K2CaCd2Te4 [C2/m] was studied in HSE06, where its mass per unit volume equals 4.428 g cm⁻³, its mean distance to the closest neighbouring atom equals 3.039 angstrom, its unit-cell edge length a equals 17.26 angstrom, its unit cell dimension b equals 4.570 angstrom, its unit cell dimension c equals 8.608 angstrom and its β (conventional cell) equals 109.5 °.
Within PBEsol, RhPd3Cu4 [I4/mmm] is found to have a mass per unit volume of 10.89 g cm⁻³, a mean distance to the closest neighbouring atom of 2.551 angstrom, a unit-cell edge length a of 4.188 angstrom, a unit cell dimension c of 11.76 angstrom and an average of the 12 shortest interatomic distances from the Pd site of 2.692 angstrom.